First-principles data

Mn2Ni3Ge (R-3m) by r2SCAN -> atomic volume 13 Å³/atom
MnPtAs (F-43m) by PBE -> atomic volume 18 Å³/atom